Q: What does r²SCAN give for wurtzite LiCl?
A: The hydrostatic piezoelectric charge coefficient is 0.8 pC/N, the lowest eigenvalue of the piezoelectric strain tensor d_3jk (field along polar axis 3) is -8.8 pC/N, the largest shear piezoelectric strain constant is 24.0 pC/N and the maximum thickness-shear mode (TSM) coupling k² is 12.6 %.

Task: estimate the r²SCAN result for NiCo₂Fe (P4/mmm).
Answer: largest site-resolved magnetic moment 2.98 μ_B, saturation magnetization 1.88 T, abs(P(EF)) 64 % and E(lowest non-FM order) − E(FM) 163 meV per magnetic atom

Task: estimate the r2SCAN+rVV10 result for Mo₂HgSmO₈ (P1̄) (remark: 4f moments left out).
Answer: magnetic moment per atom 0.0 Bohr magnetons per atom

Task: estimate the r²SCAN result for TiAl₂MgN₄ (Pc).
Answer: bulk modulus B 178 GPa